At the r2SCAN level, BaPdGaSn (R3m, #160) shows an interband imaginary permittivity ε″ at 0.5 eV of 17, an interband imaginary permittivity ε″ at 0.75 eV of 13, an interband imaginary permittivity ε″ at 1 eV of 19, an interband imaginary permittivity ε″ at 1.25 eV of 27, an interband imaginary permittivity ε″ at 1.5 eV of 17 and an interband imaginary permittivity ε″ at 2 eV of 12.
According to r2SCAN, C14 PrMn2 (P63/mmc) has an unscreened free-carrier plasma energy ħω_p of 1.80 eV, an energy of the lowest plasmon mode of 12.31 eV, a plasmonic figure of merit −ε′/ε″ at 633 nm of 0.39, a percentage of solar radiation absorbed by an opaque slab of 38 %, a daylight transmittance of a 10 nm film of 27 % and a mean interband ε″ (800–2500 nm) of 52.
At the r2SCAN+rVV10 level, CsTl₂NbS₄ (I-42m, #121) shows an average QTAIM charge of Cs of 0.79 e, an average QTAIM charge of Tl of 0.61 e, an average QTAIM charge of Nb of 1.91 e and an average QTAIM charge of S of -0.98 e.
According to r2SCAN+U, MgTi₂O₄ (P1, #1) has an effective electron mass at 3° to the a* axis of 5.7 mₑ and an electron effective mass at 5° from the b axis of 17 mₑ.